We ran PBEsol ΔSCF on r2SCAN+rVV10 geometries on a surface Pt atom (bonded to 9 Pt, and to Al of the adsorbate; 0.1 Å above the adsorbate-free surface's top heavy atom; one of 2 alike) beside the adsorbed product of the step AlCl3 → AlCl2* + Cl* on bare Pt(111) (coverage 0.94 per nm²) (remark: its lab check passed, but had no case like this; the program warned about the relaxation's electronic state; the product may have lower forms) and found that its BE(Pt 4f7/2) relative to the Fermi edge with single-line experimental calibration is 71.09 eV and its XPS chemical shift of Pt 4f7/2 from the substrate component is 0.02 eV.